Computed values

We ran CCSD(T)//ωB97X-D3(BJ) on the dissociative (e,2e) reaction of gas-phase OsS leading to S⁺ and atomic Os (remark: not checked against measurements; includes a large, rough spin-orbit shift) and found that its 0 K thermochemical threshold energy is 14.14 eV.